* RuCo2Ni3Al6 in Pmm2, no. 25, Mn incorporated on the Ni sublattice (next to 8 Al, 5 Ni and 1 Ru), 1 out of 6: DFT-PBEsol ΔE_sub 1.07 eV
* MoO3 in Pnna, no. 52: DD-r²SCANH computed width of the largest electronic gap close to EF 3.228 eV, computed electronic gap between occupied and empty levels 3.228 eV [measured: MoO3 (α, orthorhombic, Pnma): optical gap 3.1 eV (powder, 298 K, approximate, UV-Vis diffuse reflectance)]
* InGa2As3 in Pmm2, neutral As-on-In antisite, 24-atom cell: DFT-r2SCAN (remark: doubtful) total magnetic moment per cell 0.104 Bohr magnetons, maximum local spin moment 0.016 Bohr magnetons
* Zn2AlTe4 in P-42m, no. 111, Mn incorporated on the Zn sublattice, 1 out of 8: DFT (LDA) ΔE_sub 0.71 eV
* RhCu5, thin film exposing the (010) face, ~7 Å thick, outermost Cu replaced by Ag: DFT-r2SCAN electronic DOS in a window of about ±0.2 eV centered on the Fermi energy 0.458 states/eV per atom
* KGeNO in Pca21, no. 29, (100) slab, 14.4 Å thick layer: GAM EA 2.17 eV
* TiRhPtPd in P-1, no. 2: DFT-PBEsol bulk elastic modulus 246 GPa
* FrGaP in Immm, no. 71, neutral Ga-on-P antisite, relative to the pure elements, supercell of 30 atoms: DFT-PBEsol formation energy 1.50 eV
* CsCl-type PdCu: vdW-DF-C09 electronic DOS in a window of about ±0.4 eV centered on the Fermi energy 1.058 states/eV per atom
* B3N2As in P3m1, no. 156, neutral vacant N site (site 3 of 4), 48-site supercell: DFT-HSE06 electronic DOS in a window of about ±0.4 eV centered on the Fermi energy 0.051 states/eV per atom
* CaSn2Bi2 in R-3m: DFT-HSE06 (remark: doubtful: it includes the strain energy of another functional's geometry) heat of formation -0.29 eV atom⁻¹
* Ti2TaC2N in P-3m1, neutral Ta vacancy, 24-atom cell: OFR2 electronic DOS in a window of about ±0.4 eV centered on the Fermi energy 0.215 states/eV per atom
* Ti3Ni4 in R-3, no. 148, Zr incorporated on the Ni sublattice (8-fold site), 6.25% Zr substitution: DFT-r2SCAN cell parameter a 11.25 Å, lattice parameter c 5.065 Å, mean dopant-site bond length (CN = 8) 2.648 Å, ΔV/V (per-atom volumes) 2.885 %
* W4AlSe8 in F-43m, no. 216, (001) slab, 10.1 Å thick layer: DFT-PBEsol computed energy band gap 0.00 eV
* Mn2Fe3Co in P3m1, no. 156, Ni incorporated on the Co sublattice, 1 out of 6: DFT-PBEsol electronic DOS in a window of about ±0.4 eV centered on the Fermi energy 1.184 states/eV per atom, near-EF spin polarization 45.67 %, total magnetic moment per cell 65.72 Bohr magnetons, maximum local spin moment 2.415 Bohr magnetons
* bcc Fe in Im-3m, W substituting for Fe, 1 in 32: DFT (LDA) (remark: doubtful: it includes the strain energy of another functional's geometry) ΔE_sub -0.73 eV
* Li2PtH6 in Fm-3m, no. 225, (111) slab, 15.3 Å thick layer: DFT-PBEsol surface formation energy 0.19 J/m²
* Fe5Pt6Ni in Cmmm, neutral Fe vacancy (site 1 of 3), 36-atom cell: DFT-r2SCAN mean outward NN displacement Δr around the defect -0.028 Å, greatest distance moved by any host atom 0.122 Å
* TiSiO4 in P-421m, no. 113, (001) slab, 5.7 Å thick layer: DFT-HSE06 EA 4.35 eV
* Ti3Ta2Al2C3 in R3m, no. 160, Hg incorporated on the Al sublattice (next to 6 Al, 3 Ta and 3 Ti), 1 out of 8: DFT-PBEsol ΔE_sub 0.65 eV
* RhCo in P4/mmm, no. 123, (101) slab, 10.5 Å thick layer: WC (remark: doubtful: it includes the strain energy of another functional's geometry) surface formation energy 2.25 J/m²
* Ba4SrAu5 in P4/mmm, (110) surface, 8.3 Å film: DFT-r2SCAN surface formation energy 0.52 J/m²
* TiTaCo2Al4 in P4mm, Zr substituting for Ta, 1 in 4: DFT-HSE06 electronic DOS in a window of about ±0.4 eV centered on the Fermi energy 0.431 states/eV per atom
* La2Ag3GaAl4 in P-4m2, neutral Al-on-La antisite, 30-atom cell, from the pure elements: r²SCAN+SOC (remark: doubtful: it includes the strain energy of another functional's geometry) formation energy 3.76 eV
* β-WP2, Li incorporated on the W sublattice, 25% Li substitution: DFT-HSE06 electronic DOS in a window of about ±0.4 eV centered on the Fermi energy 0.180 states/eV per atom
* MnAg3S4 in I-42m, no. 121, (100) slab, 14.0 Å thick layer: DFT-r2SCAN mean nearest-neighbour distance 2.278 Å, distance between the top and bottom atomic planes of the slab 14.50 Å, min. internuclear distance 2.129 Å
* Mg15PTe16 in R3m, no. 160: DFT (LDA) (remark: doubtful) computed width of the largest electronic gap close to EF 0.654 eV
* VFe2S4 in Pm, no. 6: DFT-r2SCAN cell volume per atom 15.8 A^3/atom
* Cd8S5SeTe2 in Pmm2, no. 25, neutral vacant Te site, 32-site supercell: DFT-r2SCAN mean outward NN displacement Δr around the defect -0.399 Å, greatest distance moved by any host atom 0.724 Å
* CaMg2Y3 in P4/mmm, (110) surface, 10.6 Å film: DFT-r2SCAN work function 3.25 eV
* CdZn7S7Se in P3m1, P substituting for Se, 1 in 4: DFT-HSE06 computed electronic gap between occupied and empty levels 0.000 eV
* CuZnAs in F-43m: r²SCAN+rVV10 electronic DOS in a window of about ±0.2 eV centered on the Fermi energy 0.222 states/eV per atom, mean Fermi speed 8.094 10⁵ m/s